Computed values

[ωB97M-V//ωB97X-D3(BJ)] gaseous Y(OH), name: hydroxoyttrium: yttrium 5s content of the orbital vacated by vertical electron removal = 88 %, yttrium 4d content of the orbital vacated by vertical electron removal = 6 %, contribution from outside the free atoms' occupied shells to the orbital emptied by vertical ionisation = 5 %, √⟨r²⟩ of the orbital emptied upon vertical ionization = 2.2 Å
[ωB97M-V//ωB97X-D3(BJ)] gaseous Y(OH)2, name: dihydroxoyttrium: yttrium 5s content of the orbital vacated by vertical electron removal = 72 %, yttrium 4d content of the orbital vacated by vertical electron removal = 13 %, contribution from outside the free atoms' occupied shells to the orbital emptied by vertical ionisation = 13 %, √⟨r²⟩ of the orbital emptied upon vertical ionization = 2.1 Å